[r2SCAN+rVV10] free-standing ZrO2 slab (parent phase: tetragonal P42/nmc, orientation: (001), cation layers: 6), 2 adsorbed H2O per face per 26 Å² surface unit cell, indices based on a 3.6 × 3.6 × 5.2 Å unit cell (remark: not checked against measurements; the film left that phase as it relaxed, and what it became depends on the search): half the slab's total excess 2D stress along the 5.08 Å lattice vector (tensile positive) = -5.48 N/m, excess stress per surface transverse to the 5.08 Å cell edge (positive values tensile) = -5.48 N/m, per-face excess shear stress magnitude along the 5.08 Å cell vector = 0.84 N/m